* α-cristobalite SiO2(101) surface with a coverage of 4.9 F/nm², etch step (*O)SiF3 + HF(g) → *OH + SiF4(g) (HF breaking the last Si-O back bond; once the site has reacted with 2 HF), 1.63 nm² cell: HSE06-D3(BJ)//r2SCAN+rVV10 (remark: r2SCAN+rVV10 missed its lab check on barriers) E_a (from the adsorbed state) 1.28 eV, TS energy relative to isolated reactants 0.97 eV, transition-state energy relative to the adsorbed products 1.37 eV, overall activation energy (maximum energy rise from any state to any later state, desorption included) 1.28 eV
* InGaZnO4 [P2/m, monoclinic], substitutional Hg impurity at the Ga site (HgGa), Ga and Zn ordered in rows, charge 0, spin 1/2, about Cs symmetry: hybrid DFT (HSE06) sum of Ga atomic spin populations -0.01 electrons, sum of Hg atomic spin populations 0.19 electrons, sum of In atomic spin populations 0.00 electrons, sum of O atomic spin populations 0.82 electrons, sum of Zn atomic spin populations 0.00 electrons
* diamond cubic Si [Fd-3m], interstitial Tc, net spin 1 μB at charge 0 and 2 μB at charge -1: HISS (remark: this method missed its lab check) acceptor ionization energy (0/-) 1.23 eV, E_c − ε(0/-) 0.19 eV
* amorphous In-Ga-Zn-O (In:Ga:Zn = 2:1:1), H atom (of a hydroxyl; nearest O at 0.989 and 1.77 Å; its O has Zn at 2.04 Å (which has 4 O), Zn at 2.18 Å (4 O), In at 2.18 Å (6 O)) at interstitial H (charge -1; as a hydroxyl; nearest metals In at 2.5 Å, Zn at 2.5 Å, In at 2.6 Å, In at 2.6 Å and Zn at 2.7 Å): HSE06 on r2SCAN geometries (remark: such values missed their lab check, which had only other elements; a learned potential made the glass; metals trap two of the electrons, and in HSE06 such forms are almost never as stable as charge +1) ²H quadrupolar coupling constant (C_Q) 0.222 MHz, quadrupolar asymmetry 0.08
* amorphous MoO3 with 4.1 × 10¹⁴ OH/cm² (model of Mo native oxide), reaction O-H* + MoCl5 → O-MoCl4* + HCl at a full inhibitor layer of aniline (bound by aniline + OH* → C6H6N* + H2O; 2.7 per nm²), less one molecule per cell,, 1.46 nm² cell, gas at 10 Pa: transition-state theory on r2SCAN+rVV10 (remark: not checked against measurements; from a constrained structure, not a true saddle; one patch of a glass that a learned potential made; the constraint may raise the top; the separated products may be too high; with estimated vibrations) log10 of the net rate per site in s⁻¹ at 250 °C, ignoring competing reactions 2.9, log10 of the net rate per site in s⁻¹ at 400 °C, ignoring competing reactions 4.0, log10 of the net rate per site in s⁻¹ at 550 °C, ignoring competing reactions 3.7
* gas-phase reaction Zr(NMe2)3(OtBu) → Zr(NMe2)2(OtBu) + NMe2: a collision-limit estimate on ωB97M-V//PBE0-D3(BJ) (remark: not checked against measurements) upper-limit estimate of log10(k_∞ / s⁻¹) at T = 200 °C -20.4, upper-limit estimate of log10(k_∞ / s⁻¹) at T = 300 °C -13.3, upper-limit estimate of log10(k_∞ / s⁻¹) at T = 400 °C -8.4
* amorphous In-Ga oxide (In:Ga = 1:2), H atom (neighbours Ga at 1.68 Å (which has 4 O), Ga at 1.70 Å (4 O); nearest O at 2.47 and 2.52 Å) at an O vacancy holding one H (charge 0; as H on metal; the missing O was bonded to 1 In and 2 Ga; nearest metals Ga at 1.6 Å, Ga at 1.7 Å, In at 2.9 Å, Ga at 3.1 Å and Ga at 3.2 Å): HSE06 on r2SCAN geometries (remark: not checked against measurements; a learned potential made the glass; this form is never the stable one in HSE06) Fermi contact term of the ¹H hyperfine interaction 7.1 MHz, weakest principal hyperfine coupling to the hydrogen-1 nucleus 6.4 MHz, intermediate-magnitude principal value of the ¹H hyperfine tensor 6.5 MHz, ¹H hyperfine coupling tensor principal component (largest in magnitude) 8.6 MHz
* polar Pca2₁ phase of Hf0.5Zr0.5O2 with 6.25 cat.% Al and compensating vacancies on 1.56% of O sites, (001) film at +1% biaxial strain, one quasi-random Hf15Zr15Al2O63 cell: r2SCAN+rVV10 (remark: not checked against measurements) average clamped static dielectric constant 25.9, through-thickness static dielectric constant at fixed strain 29.6, average ion-clamped dielectric constant ε_∞ 4.78, static dielectric tensor component ε_11 at fixed strain, with 1 along the long axis a 20.5, static dielectric constant along b at fixed strain 27.7, κ along the polar axis c (static, fixed strain) 29.6
* the (31-41) twin boundary in AlB2-type TiB2: PBEsol + Landauer transport (remark: the same calculation in r2SCAN missed its lab check on pure metals' clean boundaries; its magnetic state is unsure) specific resistance, ↑ spin channel only 7.50 fΩ m², specific resistance for spin-down electrons 7.50 fΩ m²
* clean CoSi2(111) surface terminated by a Si-Co-Si trilayer, 1.10 nm² cell: RPBE//r2SCAN+rVV10 electronic work function 5.05 eV
* amorphous indium-zinc oxide (1:3 In:Zn), O atom (neighbours Zn at 1.99 Å (which has 4 O), Zn at 2.06 Å (5 O), In at 2.12 Å (5 O), In at 2.18 Å (4 O); 3.13 Å from the defect) at an O vacancy (charge +1; the missing O was bonded to 1 In and 3 Zn; nearest metals In at 1.9 Å, Zn at 2.2 Å, Zn at 2.5 Å, Zn at 2.5 Å and In at 3.3 Å): HSE06 on r2SCAN geometries (remark: a learned potential made the glass; it may ionize in a larger cell; this form is never the stable one in HSE06) integrated s spin density within the atom's PAW sphere 0.010 electrons, spin-up minus spin-down p occupancy of the atom's PAW sphere 0.045 electrons
* bare C54-TiSi2(001), reaction aniline → C6H6N* + H* (by C-H scission), 1.57 nm² cell: r2SCAN+rVV10 (remark: this method missed its lab check on barriers; the slab has a lower form) E_TS relative to the separated reactants -0.37 eV
* clean AlAs(110), band of the bend of AsH bonded to Al and C (mixed with the skeletal bend at C bonded to As and three C; the lower in wavenumber of 2 such; one mode per cell) at the reacting site after the step AsH2C(CH3)3(g) → AsHC(CH3)3* + H* (at two bonded surface atoms (bare Al and bare As)), 1.4 nm² cell: r2SCAN+rVV10 (remark: the product may have lower forms) harmonic frequency ω 509 cm⁻¹, harmonic wavenumber ν̃ of the deuterated analogue (D instead of H) 382 cm⁻¹
* product complex of the gas-phase protolysis Ti(N(CH3)2)4 + CH3OH → Ti(N(CH3)2)3(CH3O) + HN(CH3)2, singlet: r2SCAN-D4//ωB97X-D3(BJ) (remark: not checked against measurements) H_rel (298 K, separated reactants as zero) -100.7 kJ/mol
* amorphous In-Ga-Zn oxide (In:Ga:Zn = 2:3:1), O atom (neighbours Ga at 1.83 Å (which has 4 O), In at 1.98 Å (5 O), In at 2.13 Å (6 O); 1.99 Å from the defect) at an O vacancy (charge +1; the missing O was bonded to 1 In, 1 Ga and 2 Zn; nearest metals Zn at 1.9 Å, Zn at 1.9 Å, Ga at 2.0 Å, In at 2.4 Å and In at 3.3 Å): DFT (r2SCAN) (remark: not checked against measurements; a learned potential made the glass; the structure isn't a minimum in HSE06; this form is never the stable one in HSE06) ¹⁷O a_iso -29.0 MHz, smallest-magnitude ¹⁷O A-tensor principal component -19.1 MHz, intermediate-magnitude principal component of the oxygen-17 hyperfine interaction -19.3 MHz, principal value of A(¹⁷O) with the largest magnitude -48.6 MHz
* reaction CpH* → (Cp)* + H* on Si-terminated IrSi(011) (axes b < a < c): harmonic transition-state theory on optB88-vdW//rev-vdW-DF2 (remark: the same calculation in rev-vdW-DF2 missed its lab check on barriers) log10 k_f(200 °C) in s⁻¹ 3.8, log10 k_f(300 °C) in s⁻¹ 5.5, log10 k_f(400 °C) in s⁻¹ 6.7, log₁₀(k_−1/s⁻¹), reverse step, per site with θ = 1 for each reacting adsorbate, T = 300 °C 7.5, log10 of the probability of reaction per surface impingement from the gas at 300 °C 0.0